Calculated properties

With LDA, we obtain for RuCoPt2Si8 (P2/m) an average nearest-neighbor distance at the 8-coordinate Pt site of 2.474 Å.